First-principles data

Mg6BeSe3Te4 [R3m, rhombohedral] by DFT-PBEsol -> volume 28.5 Å³/atom
LuTaC2 [R-3m, rhombohedral] by PET-OMat-S (machine-learned potential) -> elastic constant C44 179.6 GPa, Poisson's ratio (Hill average) 0.201, longitudinal speed of sound in a polycrystal 5.942 km/s, transverse speed of sound in a polycrystal 3.637 km/s, elastic Debye temperature 513.6 K